Calculated properties

r2SCAN+rVV10 predicts that wurtzite Al0.67Sc0.33N with substitutional Si (8.33% of cations) and substitutional C (8.33% of anions) (0 GPa, one Al28Sc16Si4C4N44 quasirandom supercell, lowest of the unconstrained ferroelectric switching paths found, 48 formula units) (remark: not checked against measurements) has an energy barrier to polarisation reversal, ΔEb of 63.9 meV per formula unit.

HSE06 on r2SCAN geometries gives a Ga atom (bonded to 4 O at 1.82 to 1.88 Å) in In-Ga-Zn oxide (amorphous, 3:2:1 metal atomic ratio) (defect-free quenched configuration #6) (remark: such values missed their lab check; a learned potential made the glass; the sign means little, as η is near 1) a ⁷¹Ga quadrupole coupling constant (C_Q) of 15.5 MHz.

DFT-PBEsol predicts that cleavage along the (001) plane of tetragonal iron palladium (P4/mmm) (L10, fracture between atomic planes spaced 1.86 Å apart, exposing Fe on one face and Pd on the other) (remark: not checked against measurements) has a relaxed W_sep (1×1 cell, total for the two surfaces) of 4.61 J m⁻², an unrelaxed work of separation (both surfaces combined) of 4.67 J m⁻², a maximum traction under rigid separation of 30.6 GPa, an opening displacement at peak traction of 0.6 Å and an unrelaxed work of separation per bond broken of 0.52 eV.

HSE06-D3(BJ)//r2SCAN+rVV10 predicts that the reaction N (adatom) + P (top layer) → N (top layer) + P (adatom) (incorporation of an adatom) on clean GaP (110) (in-plane supercell area 1.25 nm²) (remark: not checked against measurements; includes a rearrangement of the surface) has an incorporation energy (negative if favourable) of -0.22 eV.

rev-vdW-DF2 predicts that SiH4(ads) on (Ni,Si)-terminated NiSi(111) with CH2CHCH2(ads) already present at 1.7 nm⁻² (slab cell with a surface area of 1.16 nm²) (remark: this method missed its lab check on clean surfaces; it may split as it lands; it binds differently on the clean surface) has an adsorption energy difference from the bare surface (positive if weaker) of -0.02 eV.

DFT-r2SCAN predicts that the C_Si–N_Si complex in elemental silicon (overall spin moment 1 μB when the defect charge is 0, 0 μB when it is -1) (remark: such values missed their lab check) has a photoluminescence linewidth at 0 K for recombination of a conduction-band electron with the defect in charge state 0 of 0.13 eV and a 0 K emission peak width (FWHM) for capture of a VBM hole by the -1 charge state of 0.12 eV.

r2SCAN+rVV10 predicts that the reaction O-H* + O-AlMe2* → (O)2AlMe* + CH4 (later ligand exchange; following O-H* + AlMe3 → O-AlMe2* + CH4; the grafted Al is bonded to two O and one OH of the surface) on hydroxylated monoclinic-phase HfO2(001) at 7.6 bridging OH per nm² (A_cell = 1.06 nm²) (remark: this method missed its lab check on barriers) has an energy barrier of 0.67 eV.

DFT-r2SCAN predicts that a Ga atom (bonded to 5 O at 1.89 to 2.07 Å) in non-crystalline Ga-Zn oxide of metal composition Ga:Zn = 1:1 (defect-free quenched configuration #8) (remark: such values missed their lab check; a learned potential made the glass) has a ⁷¹Ga quadrupole coupling constant (C_Q) of 7.3 MHz and a η (EFG) of 0.15.

r2SCAN on HSE06 geometries gives the B_Ga–Mn_Ga complex in gallium(III) nitride (charge +1, spin 3/2, about C1 symmetry, nucleus: Ga with 4 N at 1.93 to 2.00 Å, 3.25 Å from the atom with the most spin) (remark: the isotropic part lacks core polarization; in a test radical the isotropic part was over 25% off the all-electron value) a ⁶⁹Ga isotropic hyperfine coupling of 29.1 MHz and an axial hyperfine coupling constant b of ⁶⁹Ga (with A∥ = a + 2b) of 1.72 MHz.

PBEsol on rescaled r2SCAN geometries predicts that a freestanding 1.76-nm-thick (110)-oriented thin film of tetragonal intermetallic Os2Al3 (I4/mmm) (8-atomic-layer film with current flowing along [1-1-1] at 300 K) (remark: not checked against measurements) has a ballistic conductance per unit width of 8.36 G₀/nm, a Sharvin conductance per unit area of 0.369 ×10¹⁵ S/m², a ratio of ballistic conductance per cross-sectional area to that of the bulk of 1.19 and a conductivity relative to bulk at the same constant relaxation time of 0.768.

ωB97M-V/SMD//B3LYP-D4 predicts that the second saddle point along the aqueous acid-hydrolysis pathway for Si-O bond scission in SiF3-OSiH3 by H3O⁺ (SiO2 cluster model) (4 further explicit waters, etchant at 1 mol/L, associative path; at this point: 2 H transfers) has a WBI(Si–O_leaving) of 0.46, a central Si atomic charge (IAO) of 2.05 e and an IAO-derived partial atomic charge on the O being displaced of -0.87 e.

r2SCAN+rVV10 gives the etch step (*Ge)GeF3 + HF(g) + H2O(g) → *GeH + GeF4(g) + H2O(g) (HF breaking the last Ge-Ge back bond, with H2O as the proton's relay; once the site has reacted with 2 HF) on Ge(111), with one H on each top Ge atom (1.25 nm² cell) (remark: other bonds change too) a change in zero-point energy from the adsorbed reactant to the transition state of -0.15 eV and a ZPE correction to the transition-state energy relative to the separated reactants of 0.03 eV.

DFT-HSE06 gives a Si dangling bond (backed by two C and one O) near the interface of SiO2 on 3C-SiC(001) (0.8 Å into the 3C-SiC from interface 2) (remark: one site in one model) an integrated spin density in charge state 0 of 1 μ_B, a d(Si–O), shortest bond of the Si atom, q = 0 of 1.655 Å, an IAO atomic charge of Si for the defect in charge state 0 of 1.01 e and a Hirshfeld spin population of the most spin-polarized atom, Si, charge state 0 of 0.54 μ_B.

harmonic transition-state theory on optB88-vdW//rev-vdW-DF2 gives SiHCl3* → SiCl3* + H* on CoSi(100) (Co/Si-terminated) with 1.3 nm⁻² of preadsorbed N,N'-diisopropylacetamidinate (1.56 nm² cell, iPr-amd: N,N'-diisopropylacetamidinate) (remark: the same calculation in rev-vdW-DF2 missed its lab check on clean surfaces' barriers; any barrier to entering the layer is left out; may be too fast, as any rise to the separated fragments isn't counted) a decadic logarithm of the reactive sticking coefficient at 300 °C in the absence of blocking by the layer of -2.5.

DFT-r2SCAN gives a vacancy of Ge in α-quartz GeO2 (P3121) (net spin 1 μB at charge -1 and 0 μB at charge -2, in a metastable form at charge -1) (remark: one charge is never the lowest (negative U); such energies were too low in their lab check) a vertical transition energy for radiative electron capture, initial charge state -1 of 0.21 eV and a vertical photoionisation energy for hole release from charge state -1 of 4.01 eV.

HSE06 on r2SCAN geometries predicts that an In atom (bonded to 6 O; 3.75 Å from the defect) at an O vacancy (charge +2; the missing O was bonded to 2 In and 1 Ga; nearest metals Ga at 2.2 Å, In at 2.5 Å, Ga at 2.5 Å, In at 2.9 Å and In at 3.5 Å) in non-crystalline In-Ga oxide of metal composition In:Ga = 1:2 (remark: such values missed their lab check, which had only other elements; a learned potential made the glass) has a C_Q(¹¹⁵In) of 199 MHz.

vdW-DF2 predicts that aniline adsorbed on bare WC(0001), ending in W (coverage 1.14 × 10¹⁴ cm⁻², molecular state) has a shortest interfacial C-W bond, adsorbate C to substrate W of 2.35 Å.

harmonic transition-state theory on r2SCAN+rVV10//rev-vdW-DF2 gives AlH(CH3)2* dissociation to AlH(CH3)* and CH3* on Al–Rh-terminated RhAl(110) with an adlayer of 15.8 Al atoms nm⁻² (slab cell with a surface area of 1.01 nm²) (remark: the same calculation in rev-vdW-DF2 missed its lab check on clean surfaces' barriers; the surface itself rearranges; an adsorbed state may be short-lived) a log10 of the reverse rate constant in s⁻¹ at 300 °C, per site at unit coverages of 10.9.

r2SCAN+rVV10 gives the band of the symmetric N-H stretch of weakly hydrogen-bonded NH2 bonded to Si (one mode per cell) at the reacting site after the step N-H* + Hf(NMe2)4 → N-Hf(NMe2)3* + HNMe2 on β-Si3N4(10-10) with NH2 and NH coverages of 4.5 and 4.5 nm⁻² (1.3 nm² per periodic cell) (remark: the product may have lower forms) a mean length of the bonds involved in the stretch of 1.017 Å, an interatomic force constant along the bond axis, from the Cartesian Hessian of 39.6 eV/Å² and a d(H···N) of 2.22 Å.

LAK with a full core hole on r2SCAN geometries predicts that an O atom (neighbours Zn at 1.93 Å (which has 3 O), In at 2.19 Å (6 O), In at 2.20 Å (6 O), In at 2.32 Å (5 O); 2.56 Å from the defect) at an O vacancy (charge +2; the missing O was bonded to 2 In and 2 Zn; nearest metals Zn at 2.4 Å, In at 2.5 Å, Zn at 2.7 Å, In at 2.8 Å and Zn at 2.9 Å) in non-crystalline In-Zn oxide of metal composition In:Zn = 1:1 (broadening of 1 eV, energy axis shifted so the ZnO peak matches experiment) (remark: such values missed their lab check; a learned potential made the glass) has an O K-edge XANES peak energy (peak 5 of 5) of 546.5 eV.

r2SCAN+rVV10 gives wurtzite GaN alloyed with Ca and Ti at 8.33% and 8.33% of the cation sites, respectively ((0001) growth plane, 0% biaxial strain, disorder represented by a single quasi-random Ga40Ca4Ti4N48 supercell) an average Born effective charge of N perpendicular to the c axis of -2.72 e and a mean Born effective charge of nitrogen parallel to the c axis of -2.88 e.

binary-encounter-Bethe (BEB) theory on G0W0 levels//ωB97X-D3(BJ) predicts that gaseous S(OtBu)2 (name: bis(tert-butoxo)sulfur) (remark: not checked against measurements) has a total cross section for ionization by electron impact at 10 eV of 0.348 Å², a total cross section for ionization by electron impact at 12 eV of 1.02 Å², a total cross section for ionization by electron impact at 15 eV of 3.67 Å², a total cross section for ionization by electron impact at 20 eV of 10.3 Å², a total cross section for ionization by electron impact at 30 eV of 20.2 Å² and a total cross section for ionization by electron impact at 50 eV of 28.5 Å².

DFT-r2SCAN gives a Sb_Ga center in CuAu-type In0.5Ga0.5As (overall spin moment 0 μB when the defect charge is +2, 1 μB when it is +1) (remark: such values missed their lab check) a reorganization energy in charge state +2, from the optimized geometry of charge state +1 of 0.17 eV, a mean number of phonons emitted (Huang–Rhys factor) on relaxing in charge state +2 from the charge +1 geometry of 11, an accepting-mode phonon energy ħΩ for charge state +2, along the +2/+1 configuration coordinate of 15 meV, a reorganization energy in charge state +1, from the optimized geometry of charge state +2 of 0.16 eV, a mean number of phonons emitted (Huang–Rhys factor) on relaxing in charge state +1 from the charge +2 geometry of 11 and an accepting-mode phonon energy ħΩ for charge state +1, along the +2/+1 configuration coordinate of 14 meV.

r2SCAN on r2SCAN+rVV10 geometries gives a surface O atom (bonded to 5 Al; 2.2 Å below the adsorbate-free surface's top heavy atom; one of 2 alike) beside reacted SF4 (split into F3S (on O) and F (on Al)) on pristine α-Al2O3(0001) (surface coverage 0.73 nm⁻²) (remark: other products may be lower) a ground-state q_Bader(O) of -1.70 e, a Bader charge on O in the core-hole state, including the charge of the hole of -0.99 e and a difference between the highest and lowest initial-state O 1s shifts of like atoms of 0.14 eV.

DFT-r2SCAN gives the Y_Hf–V_O complex in ordered Hf0.5Zr0.5O2 (Pc) (polar orthorhombic phase, alternating Hf/Zr (001) layers, charge state -1, O site coordinated by 2 Hf (2.12–2.24 Å) and 2 Zr (2.15–2.26 Å)) (remark: such values missed their lab check, which had only other elements) an initial-state ΔBE(Zr 3d) vs. defect-free crystal (single atom at r = 2.7 Å from defect center) of -0.73 eV, an initial-state ΔBE(Zr 3d) vs. defect-free crystal (single atom at r = 3.0 Å from defect center) of -0.51 eV and an initial-state ΔBE(Zr 3d) vs. defect-free crystal (single atom at r = 3.6 Å from defect center) of -0.22 eV.

r2SCAN+rVV10 gives the etch step *Al + *NH2 + HCl(g) → *Al-Cl + NH3(g) (HCl turning NH2 into NH3; once the site has reacted with 1 HCl) on AlN(10-10) surface with one terminal Al-F bond per top-layer Al and one terminal N-H bond per top-layer N (A_cell = 0.93 nm²) (remark: includes the relief of any strain from the step before) a vacuum-referenced energy of the slab's highest occupied state after reaction and desorption of any volatile product of -8.42 eV, a lowest unoccupied energy level of the slab relative to vacuum after the reaction step and removal of any gaseous product of -3.39 eV and a dipole moment change Δμz per cell (z pointing out of the surface, after minus before the step, any volatile product removed) of 0.10 e Å.

r2SCAN+rVV10 gives the reaction GaCl3(g) → GaCl2* + Cl* (dissociative adsorption; GaCl2 goes to the P atom and Cl to the Ga atom) at two bonded surface atoms (bare Ga and bare P) on bare GaP(110) (A_cell = 1.25 nm²) a saddle-point distance R(Ga···P) of the bond formed in the reaction of 2.26 Å, a saddle-point distance R(Cl···Ga) of the bond formed in the reaction of 2.22 Å and a TS bond length of the scissile Ga-Cl bond of 3.34 Å.

RPBE on r2SCAN+rVV10 geometries gives a shorted capacitor of (0001)-oriented wurtzite-type GaN with (001)-oriented, VO2-terminated SrVO3 electrodes (8 cation layers thick, cubic perovskite SrVO3 strained to match the film, single domain with abrupt interfaces) (remark: not checked against measurements; an electrode reconstructed; sensitive to spin; a band edge is near the Fermi level in r2SCAN+rVV10, so carriers may spill into the film) an electric field across the film thickness (negative when opposing the polarisation) of -8.3 MV/cm.

ωB97M-V/SMD//B3LYP-D4 with no outer waters and a literature proton hydration energy gives [Mn(C2H3O2)(H2O)4]⁺(aq) + H2O(aq) ⇌ [Mn(C2H3O2)(OH)(H2O)4](aq) + H⁺(aq) (ligand, in any protonation state: acetate) (remark: this method missed its lab check; the method's mean absolute error on like measurements is 4.1 log units) a pKa (25 °C) of 12.1 and a ΔrG⦵(25 °C) of 69.2 kJ mol⁻¹.

LAK on r2SCAN geometries predicts that a Ga atom (bonded to 5 O; to 6 O without the defect; 3.73 Å from the defect) at an O vacancy (charge 0; the missing O was bonded to 3 In and 1 Ga; nearest metals Ga at 1.6 Å, In at 1.8 Å, In at 2.6 Å, In at 2.7 Å and Ga at 3.2 Å) in In-Ga-Zn oxide (amorphous, 1:4:1 metal atomic ratio) (remark: such values missed their lab check; a learned potential made the glass) has a ⁷¹Ga quadrupole coupling constant (C_Q) of 17.3 MHz.

DFT-HSE06 gives the Al_Si–B_Si complex in 4H-carborundum (4H polytype, charge -1, spin 1/2, on the hexagonal site of Si and the quasi-cubic site of Si, about Cs symmetry, nucleus: Si with 4 C at 1.85 to 1.90 Å, 1.86 Å from the atom with the most spin, mean of 2 alike) (remark: the isotropic part lacks core polarization) an eigenvalue of A(²⁹Si) closest to zero of 27.3 MHz, a median-magnitude eigenvalue of A(²⁹Si) of 27.8 MHz and a largest-magnitude principal value of the ²⁹Si hyperfine tensor of 29.5 MHz.

r2SCAN+rVV10 gives the band of the twist of CH2 bonded to two C (mixed with the bend of CH bonded to two C and Ru; wag of CH2 bonded to C and Ir; the lower in wavenumber of 2 such; one mode per cell) at the reacting site after the step Ru(EtCp)2 → C14H17Ru* + H* (Ru(EtCp)2 dissociates at a C-H bond of an ethyl's CH3) on bare Ir(111) (1.0 nm² cell) (remark: such values missed their lab check in r2SCAN+rVV10; the product may have lower forms) an ω_harm of 1086 1/cm.